Calculated properties

HSE06 hybrid DFT gives PtAuNiGa in P4/nmm (1 + 1 superlattice) a density of states within about 0.4 eV of the Fermi energy of 0.330 states/eV per atom.
DFT (PBEsol) predicts that the yttrium iridium arsenide YIrAs in I4₁md, tetragonal has a density of states within about 0.4 eV of the Fermi energy of 0.500 states/eV per atom.
r2SCAN meta-GGA predicts that the Hf-Ga-Sn compound HfGaSn₂ in I4/mmm, tetragonal has a density of states within about 0.4 eV of the Fermi energy of 0.557 states/eV per atom.
DFT (PBEsol) gives the V-W-Ni compound VWNi₈ in Pmmn, orthorhombic (m/n superlattice, m = 2, n = 2) (remark: doubtful: the average over energy may be far from the value at the Fermi level itself, and can even change the other way) a density of states within about 0.4 eV of the Fermi energy of 1.376 states/eV per atom.
r2SCAN meta-GGA gives the Ti-Mn-Co-Sn compound TiMnCo₄Sn₂ in P4/nmm, tetragonal (m/n superlattice, m = 2, n = 2) a density of states within about 0.4 eV of the Fermi energy of 0.383 states/eV per atom, a spin polarisation near the Fermi level of 33.93 %, a Hill-averaged shear modulus GH of 91.98 GPa, a Young's modulus E in the Hill approximation of 234.1 GPa, a largest atomic spin magnetic moment of 3.571 μ_B and a polycrystalline Poisson's ratio ν (Hill average) of 0.273.
r2SCAN meta-GGA predicts that the scandium zinc nitride Sc₃ZnN in Pm3̄m, cubic has a density of states within about 0.4 eV of the Fermi energy of 0.683 states/eV per atom.
r2SCAN meta-GGA gives the V-Pd compound V₂Pd in P4/nmm, tetragonal a density of states within about 0.4 eV of the Fermi energy of 0.893 states/eV per atom.
WC predicts that the scandium cobalt boride ScCoB₂ in Amm2, orthorhombic has a density of states within about 0.4 eV of the Fermi energy of 0.675 states/eV per atom.
v2-sregTM predicts that Ta₂Mo₂CoIrRh₂ in Pmmm, orthorhombic (m/n superlattice, m = 2, n = 2) has a density of states within about 0.4 eV of the Fermi energy of 0.836 states/eV per atom.
HSE06 hybrid DFT gives TiMoCu in P4/nmm a density of states within about 0.4 eV of the Fermi energy of 0.383 states/eV per atom.
r2SCAN+SOC predicts that the scandium bismuth telluride Sc₃Bi₂Te in P3̄m1, trigonal has a density of states within about 0.4 eV of the Fermi energy of 0.481 states/eV per atom.
WC gives TlSnBi in P3m1 a density of states within about 0.4 eV of the Fermi energy of 0.499 states/eV per atom.
rev-vdW-DF2 gives ZrTiSe₂S₂ in Pm, monoclinic (m/n superlattice, m = 1, n = 1) a density of states within about 0.4 eV of the Fermi energy of 0.238 states/eV per atom.
TPSS predicts that the palladium silver gold selenide PdAgAuSe in C2/m, monoclinic (m/n superlattice, m = 2, n = 2) has a density of states within about 0.4 eV of the Fermi energy of 0.292 states/eV per atom.
DFT (PBEsol) predicts that the Sc-Ag-Mg-Cu compound Sc₄Ag₂MgCu in C2/m, monoclinic (m/n superlattice, m = 2, n = 2) has a density of states within about 0.4 eV of the Fermi energy of 0.933 states/eV per atom.
DFT (PBEsol) predicts that Cr₄BC in P4/mbm, tetragonal (m/n superlattice, m = 2, n = 2) has a density of states within about 0.4 eV of the Fermi energy of 0.839 states/eV per atom, a Hill-averaged shear modulus GH of 176.3 GPa, a Young's modulus E in the Hill approximation of 449.4 GPa, a polycrystalline Poisson's ratio ν (Hill average) of 0.275, a vL (polycrystal) of 8.889 km/s and a polycrystalline shear wave velocity of 4.956 km/s.
BLYP gives ZnSnGePBi in P1, triclinic a density of states within about 0.4 eV of the Fermi energy of 0.206 states/eV per atom.
DFT (PBEsol) gives B19 TiPd in Pmma a density of states within about 0.4 eV of the Fermi energy of 1.177 states/eV per atom.
optB86b-vdW gives the nickel iridium germanide NiIrGe₂ in Pmc2₁, orthorhombic (m/n superlattice, m = 1, n = 1) a density of states within about 0.4 eV of the Fermi energy of 0.346 states/eV per atom.
r2SCAN meta-GGA predicts that the V-Ir-Rh compound V₂IrRh in Cmmm, orthorhombic (m/n superlattice, m = 1, n = 1) has a density of states within about 0.4 eV of the Fermi energy of 0.677 states/eV per atom.
r2SCAN meta-GGA predicts that Mg4Co2Zn3Cd3 in R-3m (1 + 1 superlattice) has a density of states within about 0.4 eV of the Fermi energy of 0.432 states/eV per atom, a spin polarisation near the Fermi level of -46.72 % and a largest atomic spin magnetic moment of 1.770 μ_B.
MS2 gives CuIrAl4 in Pmmn (2 + 2 superlattice) a density of states within about 0.4 eV of the Fermi energy of 0.400 states/eV per atom.
DFT (PBEsol) predicts that VWIr4 in P2/m (1 + 1 superlattice) has a density of states within about 0.4 eV of the Fermi energy of 0.899 states/eV per atom.
mBEEF gives CoNiGa2 in P4/mmm (4 + 4 superlattice) a density of states within about 0.4 eV of the Fermi energy of 0.496 states/eV per atom.
r2SCAN meta-GGA gives A15 Nb3Ge in Pm-3n a density of states within about 0.4 eV of the Fermi energy of 1.064 states/eV per atom.
DFT-LDA gives the Mn-Ni-Pd-Cu compound MnNi₂Pd₂Cu₃ in P4mm, tetragonal (m/n superlattice, m = 1, n = 1) a density of states within about 0.4 eV of the Fermi energy of 0.876 states/eV per atom, a spin polarisation near the Fermi level of 17.19 % and a largest atomic spin magnetic moment of 2.884 μ_B.
PBEsol+SOC gives the Ta-Nb-Ga-Pt compound Ta₃Nb₃GaPt in R3, rhombohedral (m/n superlattice, m = 1, n = 1) a density of states within about 0.4 eV of the Fermi energy of 1.096 states/eV per atom.
DFT (PBEsol) gives HfNbPt2Ge2 in Pmn21 a density of states within about 0.4 eV of the Fermi energy of 0.473 states/eV per atom.
r2SCAN-L gives the Ti-Ni-Pt compound Ti₄Ni₃Pt₃ in Amm2, orthorhombic (m/n superlattice, m = 1, n = 1) a density of states within about 0.4 eV of the Fermi energy of 0.717 states/eV per atom.
MS-PBEl predicts that Al₆N₃P₂As in Pm, monoclinic has a density of states within about 0.4 eV of the Fermi energy of 0.033 states/eV per atom.
DFT (PBEsol) predicts that the hafnium zirconium nitride Hf₃Zr₃N₂ in R3̄, rhombohedral (m/n superlattice, m = 2, n = 2) has a density of states within about 0.4 eV of the Fermi energy of 0.726 states/eV per atom.
HSE06 hybrid DFT gives WPtRhCo in Pma2 (2 + 2 superlattice) a density of states within about 0.4 eV of the Fermi energy of 0.460 states/eV per atom, a spin polarisation near the Fermi level of 5.92 % and a largest atomic spin magnetic moment of 2.081 μ_B.